According to PBEsol, Y7ScIn4N12 (I4/mmm) has a volume per atom of 14 Å3/atom.
According to LDA, Sb substituting for S (site 1 of 6) in Cd5HgS6 (P3m1) (1 in 18) (remark: doubtful: it includes the strain energy of another functional's geometry) has a substitution energy E_sub of 2.7 eV.
At the PBE level, TaCuAl2 (Fmmm) shows a volume per atom of 16 Å3/atom.
At the PBE level, N_O (site 1 of 2) in Ti3NiO6 (R3) (doped with 16.7% nitrogen) shows a total spin moment per cell of 1 Bohr magnetons and a maximum atom-resolved spin moment of 0.971 Bohr magnetons.